Computed values

MnFeCo2Ni4 (Pmm2, no. 25), +1.2% strain applied along the [001] axis; PBEsol; density of states within about 0.2 eV of the Fermi energy: 0.986 states/eV per atom; spin polarisation of the electronic states near the Fermi level: -10.73 %; maximum local spin moment: 2.921 μ_B; strain energy per atom: 0.748 meV/atom; σ (uniaxial, tension positive): 1.973 GPa
Fe6CoPt (P4/mmm), +3% biaxial strain in the (001) plane; PBEsol; density of states within about 0.2 eV of the Fermi energy: 0.620 states/eV per atom; spin polarisation of the electronic states near the Fermi level: -45.52 %; maximum local spin moment: 2.699 μ_B; mean in-plane stress σ∥ (positive = tensile): 6.372 GPa
antiperovskite Co3ZnC; LAK; density of states within about 0.2 eV of the Fermi energy: 0.465 states/eV per atom; spin polarisation of the electronic states near the Fermi level: -53.06 %; maximum local spin moment: 1.679 μ_B
WGeSi (I4mm, no. 107); PBE+SOC; density of states within about 0.2 eV of the Fermi energy: 0.156 states/eV per atom; mean Fermi speed: 4.762 10⁵ m/s
Sc2AgSn (F-43m, no. 216); r2SCAN; density of states within about 0.2 eV of the Fermi energy: 1.565 states/eV per atom; mean Fermi speed: 1.592 10⁵ m/s
Sc2Ni2Sn (P4/mbm, no. 127); PW91; density of states within about 0.2 eV of the Fermi energy: 0.702 states/eV per atom
Cd3Al (P4/mmm); PBEsol; density of states within about 0.2 eV of the Fermi energy: 0.386 states/eV per atom
MnS (Fm-3m); LDA (VWN) (remark: not the ground state); density of states within about 0.2 eV of the Fermi energy: 0.693 states/eV per atom; mean Fermi speed: 5.490 10⁵ m/s; spin polarisation of the electronic states near the Fermi level: -24.98 %; maximum local spin moment: 3.771 μ_B; vs expt.: ordered moment = 5 μB (α, for Mn, 4.2 K)